GaAs (F-43m) at 6.25% Al occupancy of the Ga site (1.4×10²¹ Al atoms per cm³), neutral dopant in a -43m configuration, repeated periodically, cell clamped at the dopant-free r2SCAN lattice by r2SCAN (remark: not checked against measurements) -> mean nearest-neighbor distance of Al 2.452 Å, displacement of Al from the lattice site 0.00 Å, mean nearest-neighbor distance of the replaced atom in the undoped host 2.454 Å
ZnO (P63mc) with Al on 2.08% of the Zn sites (8.8×10²⁰ cm⁻³), periodic array of neutral dopants, at the undoped r2SCAN lattice, site symmetry 3m by r2SCAN (remark: not checked against measurements) -> mean nearest-neighbor distance of Al 1.788 Å, shortest nearest-neighbor distance of Al 1.788 Å, longest nearest-neighbor distance of Al 1.790 Å, displacement of Al from the lattice site 0.01 Å, mean nearest-neighbor distance of the replaced atom in the undoped host 1.973 Å
P-4m2 Si$_3$Ge with 3.8×10²⁰ Al atoms/cm³ occupying 1.04% of the Si positions, ordered alloy, periodic array of neutral dopants, site beside 2 Si and 2 Ge, at the undoped r2SCAN lattice, site symmetry mm2 by r2SCAN (remark: not checked against measurements; another form is close in energy, and other methods may prefer it) -> mean nearest-neighbor distance of Al 2.425 Å, shortest nearest-neighbor distance of Al 2.417 Å, longest nearest-neighbor distance of Al 2.433 Å, displacement of Al from the lattice site 0.01 Å, mean nearest-neighbor distance of the replaced atom in the undoped host 2.379 Å, mean linear lattice strain if the cell were freed 0.063 %
heavily doped Ge (Fd-3m) with Al substituting for 1.85% of the host atoms (8.1×10²⁰ cm⁻³), neutral dopant in a -43m configuration, repeated periodically, cell clamped at the dopant-free r2SCAN lattice by r2SCAN (remark: not checked against measurements) -> mean nearest-neighbor distance of Al 2.447 Å, displacement of Al from the lattice site 0.00 Å, mean nearest-neighbor distance of the replaced atom in the undoped host 2.458 Å
Si$_3$Ge (space group P-4m2) with 12.5% of the Ge atoms replaced by Al (1.5×10²¹ cm⁻³), ordered alloy, periodic dopants (q = 0, site sym. -42m), undoped r2SCAN cell by r2SCAN (remark: not checked against measurements) -> mean nearest-neighbor distance of Al 2.421 Å, displacement of Al from the lattice site 0.00 Å, mean nearest-neighbor distance of the replaced atom in the undoped host 2.396 Å
ZnO (space group P63mc) doped with 1.2×10²¹ cm⁻³ Al (2.78% of the Zn sublattice), neutral dopant in a 3m configuration, repeated periodically, cell clamped at the dopant-free r2SCAN lattice by r2SCAN (remark: not checked against measurements) -> mean nearest-neighbor distance of Al 1.791 Å, displacement of Al from the lattice site 0.01 Å, mean nearest-neighbor distance of the replaced atom in the undoped host 1.973 Å
Al-doped InGaZnO$_4$ (R3m, 11.1% of Zn sites substituted, 1.4×10²¹ cm⁻³), crystal with Ga and Zn in separate layers, periodic array of neutral dopants, at the undoped r2SCAN lattice, site symmetry m by r2SCAN (remark: not checked against measurements; the cell's shape limits the site symmetry) -> mean nearest-neighbor distance of Al 1.810 Å, shortest nearest-neighbor distance of Al 1.807 Å, longest nearest-neighbor distance of Al 1.816 Å, displacement of Al from the lattice site 0.01 Å, mean nearest-neighbor distance of the replaced atom in the undoped host 1.987 Å
4H polytype of SiC (P6₃mc) with aluminum substituted for 2.78% of its carbon atoms (1.3×10²¹ dopants per cm³), periodic array of neutral dopants, site beside 4 Si (quasi-cubic), at the undoped r2SCAN lattice, site symmetry 3m by r2SCAN (remark: not checked against measurements; another form is close in energy, and other methods may prefer it) -> mean nearest-neighbor distance of Al 2.191 Å, shortest nearest-neighbor distance of Al 2.165 Å, longest nearest-neighbor distance of Al 2.199 Å, displacement of Al from the lattice site 0.07 Å, magnetic moment per dopant 0.78 μB, mean nearest-neighbor distance of the replaced atom in the undoped host 1.887 Å